optB88-vdW gives RbAuS2 in P4/mbm an electron effective mass m* of 0.66 m_e. r²SCAN+D3(BJ) gives a sheet of As4S3Te3 in Cm (1 layer) (remark: doubtful) an electron effective mass m* of 0.32 m_e. DFT-PBEsol predicts that Ac4Cu4O4Se3S in I4mm has an electron effective mass m* of 0.28 m_e. optB88-vdW gives nickel molybdate (NiMoO4) in Cmcm an electron effective mass m* of 2.18 m_e. AK13 gives RbInSeS in P2/m an electron effective mass m* of 0.57 m_e. DFT-HSE06 predicts that In4GaP4Sb in Imm2 has an electron effective mass m* of 0.08 m_e. GLLB-SC gives a sheet of HfPtS3Se in Pm (1 layer) an electron effective mass m* of 0.39 m_e. DFT-r2SCAN predicts that RbCdSbBr2Cl4 in C2 (remark: doubtful) has an electron effective mass m* of 1.31 m_e. DFT-r2SCAN gives BaO3 in Aea2 (remark: doubtful: two programs disagree under PBEsol) an electron effective mass m* of 1.31 m_e. rMS-RPBEl gives BaSrBiAt in R3m an electron effective mass m* of 0.17 m_e. DFT (LDA) predicts that HfSn2SiO8 in Immm has an electron effective mass m* of 0.31 m_e. LDA+U gives dittmarite-type KH2MnPO5 (remark: not the ground state) an electron effective mass m* of 0.47 m_e. DFT-PBEsol gives Sr2InGa3S8 in P222 an electron effective mass m* of 0.52 m_e. PBEsol+U predicts that CdNiF4 in Cmmm has an electron effective mass m* of 0.46 m_e. optB88-vdW predicts that Ge2BiSb3Te8 in Pm has an electron effective mass m* of 0.10 m_e. r²SCAN+D3(BJ) predicts that AlInGa6Te4Se4 in P1 has an electron effective mass m* of 0.14 m_e. DFT-r2SCAN gives ZnGa2SiAs4 in I-42m (remark: doubtful) an electron effective mass m* of 0.08 m_e. HISS predicts that a sheet of bismuth sulfide bromide (BiSBr) in P21/m (2 layers) has an electron effective mass m* of 0.28 m_e. DFT-PBEsol gives Na5LiBi2O8 in Cmmm (remark: doubtful: it relaxed to a cell whose proportions differ from the given one's by over 8%) an electron effective mass m* of 0.49 m_e. DFT-PBEsol gives Zn6S2Te3Se in P1 an electron effective mass m* of 0.11 m_e. vdW-DF2 predicts that HfVSn2O8 in Immm (remark: doubtful) has an electron effective mass m* of 5.64 m_e. r²SCAN+SOC gives HgZn2S3 in R3m an electron effective mass m* of 0.14 m_e. MS1 gives HgZnS2 in Pmn21 an electron effective mass m* of 0.11 m_e. DFT-PBEsol gives Sn2BO3Br in P321 (remark: doubtful) an electron effective mass m* of 0.89 m_e. DFT-PBEsol predicts that cubic cesium lead tribromide has an electron effective mass m* of 0.19 m_e. DFT-r2SCAN gives ZnCd5S2SeTe3 in Cm an electron effective mass m* of 0.11 m_e. HSE06+D3(BJ) predicts that a sheet of yttrium(III) bromide (YBr3) in R-3 (4 layers) has an electron effective mass m* of 1.12 m_e. DFT-PBEsol predicts that AgCdHgAlS4 in Ama2 has an electron effective mass m* of 0.13 m_e. HISS predicts that MgSnGe2O6 in R3 has an electron effective mass m* of 0.36 m_e. DFT-PBEsol gives Cd3HgGe2Te8 in C2 an electron effective mass m* of 0.12 m_e. DFT-r2SCAN gives Fr4Na3AgS4 in C2/m an electron effective mass m* of 0.32 m_e. r²SCAN+SOC gives CaInClBr2 in Cmcm an electron effective mass m* of 1.88 m_e.